When nickel niobate [C2/c] is calculated with r²SCAN+U+rVV10, the B0 is 46 GPa.